Simulation summary

r²SCAN+rVV10 predicts that a gain peak (mostly the O-H stretch of weakly hydrogen-bonded OH bonded to Si; the lower in wavenumber of 2 such) in the infrared difference spectrum (after less before, reacting groups only, field normal to the surface, 20 cm-1 line width) of the step O-H* + HfCl4 → O-HfCl3* + HCl on α-cristobalite SiO<sub>2</sub>(101) with a single-silanol density of 4.9 nm⁻² (1.6 nm² cell) (remark: such values missed their lab check in r2SCAN+rVV10; the product may have lower forms) has a wave number (harmonic) of 3634 cm-1.
PBEsol gives the band of the Si-N stretch of N bonded to two C and Si (mixed with the motion of the slab's own bonds; symmetric N-C stretch of CH3 bonded to N; one mode per cell) at the reacting site after the step SiMe3(NMe2) → SiMe3* + NMe2* on bare Si(100), with buckled dimers (p(2×2)) (1.2 nm² cell) (remark: the product may have lower forms) a wave number (harmonic) of 655 cm-1.